| crystal | symmetry | case | functional | remark | result |
|---|---|---|---|---|---|
| strontium arsenide | Pnma | - | r2SCAN+SOC | The undoped crystal's own electrons and holes change the coefficient by 10 μV/K or more up to 10¹⁸ per cm³ at 900 K, and the second set's often at heavier doping and lower temperature too. Those values hang on the gap, and on giving electrons and holes the same relaxation time. r2SCAN usually makes a gap too narrow. HSE06 gives these bands a gap of 1.38 eV | intrinsic electron or hole concentration at 600 K 5.2e+14 cm^-3; intrinsic electron or hole concentration at 900 K 8.3e+16 cm^-3 |
| Sn₂CdBeP₄ | I4̄ | negative charge carriers (e⁻) | HSE06+SOC | - | Seebeck coefficient at 600 K and a carrier concentration of 1e+18 cm⁻³ -514 uV/K; Seebeck coefficient at 600 K and a carrier concentration of 1e+19 cm⁻³ -320 uV/K; Seebeck coefficient at 600 K and a carrier concentration of 1e+20 cm⁻³ -154 uV/K; Seebeck coefficient at 600 K and a carrier concentration of 1e+21 cm⁻³ -96 uV/K |
| L21 TiRu₂Si | - | - | r2SCAN+SOC | The undoped crystal's own electrons and holes change the coefficient by 10 μV/K or more up to 10¹⁹ per cm³ at 300 K, up to 10¹⁹ at 600 K and up to 10²⁰ at 900 K, and the second set's often at heavier doping and lower temperature too. Those values hang on the gap, and on giving electrons and holes the same relaxation time. HSE06 gives these bands a gap of 0.71 eV | intrinsic Seebeck coefficient at room temperature 47 uV/K; intrinsic Seebeck coefficient at 600 K 40 uV/K; intrinsic Seebeck coefficient at 900 K 40 uV/K |
| CaSi7N10 | Pc | electrons | HSE06+SOC | - | Seebeck coefficient at 600 K and a carrier concentration of 1e+18 cm⁻³ -507 uV/K; Seebeck coefficient at 600 K and a carrier concentration of 1e+19 cm⁻³ -311 uV/K; Seebeck coefficient at 600 K and a carrier concentration of 1e+20 cm⁻³ -134 uV/K; Seebeck coefficient at 600 K and a carrier concentration of 1e+21 cm⁻³ -29 uV/K |
| AuNa₂As | Cmcm | negative charge carriers (e⁻) | r2SCAN+SOC | The undoped crystal's own electrons and holes change the coefficient by 10 μV/K or more up to 10¹⁸ per cm³ at 600 K and up to 10¹⁹ at 900 K, and the second set's often at heavier doping and lower temperature too. Those values hang on the gap, and on giving electrons and holes the same relaxation time. r2SCAN usually makes a gap too narrow. HSE06 gives these bands a gap of 0.69 eV | (PF/τ)_max (300 K) 6.7 ×10¹⁰ W/(m K² s); (PF/τ)_max (600 K) 20 ×10¹⁰ W/(m K² s); (PF/τ)_max (900 K) 38 ×10¹⁰ W/(m K² s) |
| CsHS₂O₆F₂ | C2/c | hole carriers | HSE06+SOC | The holes are so heavy that they may hop rather than move in bands, which the calculation assumes | (PF/τ)_max (300 K) 3.8 ×10¹⁰ W/(m K² s); (PF/τ)_max (600 K) 2.6 ×10¹⁰ W/(m K² s); (PF/τ)_max (900 K) 2.0 ×10¹⁰ W/(m K² s) |
| SrMgS₂O₈ | R3̄ | 300 K | r2SCAN meta-GGA | - | lattice contribution to the thermal conductivity 2.1 W/mK; isotopically pure κph 2.2 W/mK; lattice thermal conductivity at a grain size of 100 nm 1.9 W/mK; lattice thermal diffusivity 0.93 mm²/s; constant-volume heat capacity 2.30 MJ/(m³ K); heat-capacity-weighted relative anharmonic linewidth (% of phonon frequency) 2.9 |
| Co₃Fe | Fm3̄m | 600 K | r2SCAN meta-GGA | - | frequency at which the normalised accumulated lattice thermal conductivity reaches 50% 169 cm^-1; frequency at which the normalised accumulated lattice thermal conductivity reaches 90% 232 cm^-1 |